DFT results

crystal; space group; system; theory; remark; result
two-quintuple-layer α-In2Se3 slab (tetrahedral sides away from the van der Waals gap) during interlayer slip from AbBcA-BaCcB to AbBcA-CbAaC; -; under -2% biaxial strain, stacking listed bottom to top, anions in uppercase; r²SCAN+rVV10; "not checked against measurements; a layer's own planes slip at some shifts, so it may keep its form only by symmetry"; "energy of a shear domain wall (Frenkel-Kontorova model) 0.675 eV/nm; energy of a tensile domain wall (Frenkel-Kontorova model) 1.268 eV/nm; width of a tensile domain wall (Frenkel-Kontorova model) 7.03 nm"
substitutional Ge at a site 1.8 Å below the Ir(100) surface; -; -; RPBE on rescaled rev-vdW-DF2 geometries; "the same calculation in rev-vdW-DF2 missed its lab check on pure metals; the real surface reconstructs, unlike this one; metastable, as the impurity lies over 1 eV lower away from the site"; "substitution energy (Ge taken from solid Ge, Ir returned to solid Ir) 0.43 eV; segregation energy (from the like site 3.8 Å deep, negative if this site is favored) -0.12 eV"
near-interfacial V_O defect containing 2 added H atoms, a-Al2O3 on a-InGaZnO4; -; 6.6 Å into the a-InGaZnO4 from interface 2; r²SCAN; "one site in one model; a metastable level in HSE06; the glass itself may hold the carrier; the passivant doesn't stay bonded at the defect; includes a wider rearrangement of the stack; the same calculation in HSE06 missed its lab check"; transition level above valence band of amorphous InGaZnO4 (+3/+2) 0.68 eV
Al2La; Fd-3m; V(Al); r²SCAN; this method missed its lab check on diffusion in compounds; effective formation energy (stoichiometric crystal at 300 °C) 1.38 eV
SrTiO3-based perovskite alloy with 4 La on the Sr sublattice and 4 Al on the Ti sublattice per 8 formula units; -; one quasi-random cell, stress-free, space group Cc; r²SCAN+rVV10; not checked against measurements; "share of O in the valence band edge 0.96; share of Ti in the conduction band edge 0.88; share of O in the conduction band edge 0.08"
gas-phase reaction Ru(chd)(CO)2 + Si(OOH)(OSiH3)3 → RuH(OOSi(OSiH3)3)(chd)(CO)2; -; "second reactant: a molecular model of a hydroperoxide; surface modeled: silica; chd: 1,3-cyclohexadiene"; ωB97M-V//ωB97X-D3(BJ); -; "Eckart tunneling factor at the highest transition state (100 °C) 2.7; Eckart tunneling factor at the highest transition state (200 °C) 1.8; Eckart tunneling factor at the highest transition state (300 °C) 1.5; Eckart tunneling factor at the highest transition state (400 °C) 1.3"
a-InGaZnO (In:Ga:Zn = 1:1:4); -; "O atom (bonded to 1 Ga and 3 Zn; to 1 Ga and 2 Zn without the defect; 3.20 Å from the defect) at interstitial H (charge +1; as a hydroxyl; nearest metals Zn at 2.4 Å, Zn at 2.4 Å, Zn at 2.5 Å, Zn at 2.7 Å and Zn at 2.8 Å)"; r²SCAN; "such values missed their lab check; a learned potential made the glass"; "quadrupole coupling C_Q of ¹⁷O -3.40 MHz; field-gradient asymmetry η 0.84"
Mn adatom on Cu(100); -; -; r²SCAN+rVV10; -; energy change on exchange with a surface atom -0.019 eV
amorphous In-Zn oxide (In:Zn = 1:2); -; "Zn atom (neighbours O at 1.92, 1.98 and 2.02 Å; H at 1.60 Å; nearest metal In at 2.85 Å; 1.6 Å from the defect) at interstitial H (charge -1; as H on metal; nearest metals Zn at 1.6 Å, In at 2.3 Å, In at 2.5 Å, Zn at 2.8 Å and In at 3.1 Å)"; r²SCAN; "such values missed their lab check; a learned potential made the glass; the structure isn't a minimum in HSE06; usually not the lowest form at this charge; includes a lasting rearrangement of the glass"; "quadrupole coupling C_Q of ⁶⁷Zn -17.7 MHz; field-gradient asymmetry η 0.47"
polar orthorhombic (Pca21) Hf0.5Zr0.5O2 with Ca on 3.12% of the cation sites and compensating vacancies on 1.56% of the O sites; -; (111) film at -3% biaxial strain, one quasi-random Zr16Hf15CaO63 cell, single domain, axis 1 the long one and 3 along the polarization as counted from fluorite; LDA; not checked against measurements; piezoelectric constant d33,f of a clamped film (along its normal) -5.53 pm/V
amorphous In-Ga-Zn oxide (In:Ga:Zn = 5:1:6); -; "In atom (neighbours O at 2.08, 2.13, 2.18, 2.26, 2.28 and 2.44 Å; nearest metal In at 3.17 Å; 1.74 Å from the defect) at an O vacancy (charge +2; the missing O was bonded to 4 In; nearest metals In at 1.7 Å, In at 2.1 Å, In at 2.3 Å, In at 2.5 Å and Zn at 3.2 Å)"; HSE06 ΔSCF on r²SCAN geometries; "not checked against measurements; a learned potential made the glass; includes a lasting rearrangement of the glass; without the cell's charged background, about 0.2 eV higher per unit of positive charge"; core-level In 3d binding-energy shift (relative to its element's mean in the defect-free film) 0.16 eV
N dopant on the O site at the 180° (110) domain wall in orthorhombic Pca2_1 HfO2; -; with the tetragonal pattern reversed and the polar layers in register, charge -1, defect at (0.25, 0.75, 0.25) of the non-polar parent's cell, 3-fold O site, one defect per 73 Å² of wall, wall moving with oxygen crossing the cation plane; PBEsol on r²SCAN+rVV10 geometries; "not checked against measurements; depends on the cell's width; uncorrected for its images' field, which can attract the wall"; "barrier for the wall to step through the defect (easier direction) 0.239 eV; barrier for the wall to step through the defect (harder direction) 0.321 eV; highest overall climb for the wall to pass the defect (easier direction) 0.337 eV; highest overall climb for the wall to pass the defect (harder direction) 0.338 eV"
gaseous GaBr3(C2H4); -; name: tribromo(ethylene)gallium; ωB97X-D3(BJ); -; "Hirshfeld charge on the Ga atom 0.38 e; Hirshfeld charge on each Br atom -0.18 e; Hirshfeld charge on the ethylene ligand 0.17 e"
a single Co adatom on Co(0001) under 1.5% of biaxial tension; -; -; transition-state theory on r²SCAN+rVV10 with RPBE's prefactor; "not checked against measurements; only a scale, as the barrier is under 3 kT"; "rate per path of hopping in the easiest direction (25 °C) 1.9e+11 s⁻¹; rate per path of hopping in the easiest direction (100 °C) 3.2e+11 s⁻¹; rate per path of hopping in the easiest direction (250 °C) 5.8e+11 s⁻¹; rate per path of hopping in the easiest direction (400 °C) 8.1e+11 s⁻¹"
clean NiSi(010) (Pnma setting, b the shortest axis); -; "surface Si atom (bonded to 6 Ni, and to Zr of the adsorbate; 1.4 Å below the adsorbate-free surface's top heavy atom) beside intact adsorbed ZrCl4, 0.89 nm⁻² coverage"; PBEsol ΔSCF on r²SCAN+rVV10 geometries; "its lab check passed, but had no case like this; the thin slab distorts; the surface is metastable, as it has a lower form; a bond of the surface opens"; "core-level Si 2p3/2 binding energy (from the Fermi level, calibrated to one measured line) 99.61 eV; core-level Si 2p3/2 binding-energy shift (relative to the substrate's own line) -0.15 eV"
platinum silicide; Pnma; freestanding [001]-oriented nanowire, 0.76 nm in diameter,, 18 atoms per unit cell, composition Pt9Si9, T = 300 K, transport along the wire axis; PBEsol + non-self-consistent spin-orbit coupling on rescaled r²SCAN geometries; "not checked against measurements; partly reconstructed from the ideal cut"; "ballistic conductance (Fermi level shifted by -0.2 eV) 1.92 G₀; ballistic conductance (Fermi level shifted by -0.1 eV) 1.69 G₀; ballistic conductance (Fermi level shifted by +0.1 eV) 2.07 G₀; ballistic conductance (Fermi level shifted by +0.2 eV) 1.97 G₀"
V_N near the SiO2/GaN(1-100) interface; -; 1.8 Å into the GaN from interface 2, at a site bonded to 4 Ga, Fermi level at the VBM of GaN, against N2 molecules; HSE06; "one site in one model; not checked against measurements"; "formation energy (charge +3) -0.39 eV; formation energy (charge 0) 3.44 eV; formation energy (charge -1) 6.58 eV; formation energy (charge -3) 15.87 eV"
Cu_5/ZnO(10-10) (wurtzite, bare surface); -; prior to any reaction with the substrate; r²SCAN+rVV10; this method missed its lab check; energy of the heaped or upright form less the flat-lying form 0.42 eV
4H-silicon carbide; -; O(C)–V(Si) complex, 4H polytype, charge 0, spin 1, on the hexagonal site of C and the quasi-cubic site of Si, about Cs symmetry, nucleus: Si with 4 C at 1.82 to 1.92 Å, 3.67 Å from the atom with the most spin; HSE06; the isotropic part lacks core polarization; "principal ²⁹Si hyperfine value (smallest in size) 10.5 MHz; principal ²⁹Si hyperfine value (middle in size) 10.6 MHz; principal ²⁹Si hyperfine value (largest in size) 10.7 MHz"
amorphous InGaZnO4; -; Zn atom (bonded to 4 O at 1.90 to 2.01 Å), defect-free, quenched sample 8; r²SCAN; "such values missed their lab check; a learned potential made the glass"; "quadrupole coupling C_Q of ⁶⁷Zn -12.8 MHz; field-gradient asymmetry η 0.39"
amorphous In-Ga-Zn oxide (In:Ga:Zn = 5:1:3); -; O atom (bonded to 1 In, 1 Ga and 2 Zn at 1.85 to 2.47 Å), defect-free, quenched sample 2; LAK on r²SCAN geometries; "such values missed their lab check; a learned potential made the glass"; quadrupole coupling C_Q of ¹⁷O -4.27 MHz
the gas-phase protolysis HfCl4 + HI → HfCl3I + HCl; -; -; CCSD(T)//ωB97X-D3(BJ); "the same calculation in ωB97M-V missed its lab check on activation energies; its basis overbinds saddles with such heavy atoms, so the barrier is probably too low"; activation enthalpy at 298 K (from separated reactants, singlet path) 34.9 kJ/mol
Mo2N; I41/amd; Au on N's site, rich limits set by the pure elements or spontaneous vacancies, ignoring other compounds; PBEsol on r²SCAN geometries; "not checked against measurements; the host's order may not be its lowest; the perfect host can distort, which makes this less sure"; "solution energy (Mo-rich, Au from bulk Au) 6.94 eV; solution energy (N-rich, Au from bulk Au) 7.53 eV"
regular Ga-O bond near the a-Al2O3/a-In3GaZn2O8 interface; -; 0.4 Å into the amorphous Al2O3 from interface 1, total charge 0, reaction: Ga-O + NH3 → Ga-NH2 + H-O; HISS; "one path at one site in one model; the products have a lower arrangement; not checked against measurements"; energy of the final state relative to the neutral site alone and NH3 in the gas 1.83 eV
Si(001)–HfO2 interface; -; "O atom (bonded to 4 Hf at 2.03 to 2.35 Å; 3.8 Å into the amorphous HfO2 from the interface) in a stack"; HSE06 ΔSCF; "atoms' shifts narrowly missed their lab check; one small model of the interface"; core-level O 1s binding-energy shift (relative to the mean line inside the amorphous HfO2) 0.07 eV
Ti(NMe2)4 adsorbed on Si(100)-(2×1), with one F on each dimer atom; -; 0.85 intact molecules per nm²; HSE06-D3//r²SCAN+rVV10; "not checked against measurements; partly dissociated, with a bond stretched by over 18%; at best metastable, as a reacted form is lower in r2SCAN+rVV10"; adsorption energy (negative if bound) -1.22 eV
Ag substituting for one Al atom at a depth of 4.3 Å in Al/Rh-terminated RhAl(110); -; -; rev-vdW-DF2; this method missed its lab check on pure metals; substitution energy (Ag taken from solid Ag, Al returned to solid Al) 2.76 eV
the reaction CH3C(CH)C(CH2)CH3* + O* → CH3C(C)C(CH2)CH3* + OH* on Ru(0001); -; -; optB88-vdW//rev-vdW-DF2; the same calculation in rev-vdW-DF2 missed its lab check; activation barrier from the separately adsorbed reactants 1.48 eV
amorphous SiO2 surface with an OH density of 4.1 nm⁻²; -; "tetraisopropoxohafnium adsorbed on a full inhibitor layer of acetic acid (bound by AcOH + OH* → C2H3O2* + H2O; 3.4 per nm²), in-plane cell area 1.45 nm²"; r²SCAN+rVV10; "not checked against measurements; one patch of a glass that a learned potential made; the slab has a lower form"; molecular adsorption energy (negative if bound) -1.66 eV
TiO2 glass; -; reaction Ti-O + HF → Ti-F + H-O of one molecule with one Ti-O bond, at the product geometry, for one 1.92 Å bond chosen as representative, which had 6 O around the attacked Ti and 3 Ti around the leaving O, at 97° and 155° to the bond; r²SCAN+rVV10; "a learned potential made the glass; the molecule splits at another bond first; the attacked bond doesn't fully break"; "Bader charge of the attacked Ti 2.36 e; Bader charge of the leaving O -1.26 e; Bader charge of the molecule's F -0.70 e; Bader charge of the transferred H 0.64 e"
3C-SiC (F-43m) with Ge on 6.25% of the C sites (3.0×10²¹ cm⁻³); -; periodic array of neutral dopants, at the undoped r2SCAN lattice, no spin-orbit coupling; LAK on r²SCAN geometries; not checked against measurements; "band velocity relative to the undoped band's (corrected for the array's band folding, conduction band, at the level that one electron per dopant would reach) 1.01; spectral weight kept by the unfolded band (conduction band, at the level that one electron per dopant would reach) 86 %; share of the band on Ge (conduction band, at the level that one electron per dopant would reach) 5.2 %; share of the band on the replaced atom before doping (conduction band, at the level that one electron per dopant would reach) 1.4 %"
MeOH adsorbed on Mo(110), with half a layer of O in threefold hollows (2×1); -; 0.89 intact molecules per nm²; rev-vdW-DF2; not checked against measurements; adsorption energy (negative if bound) -0.86 eV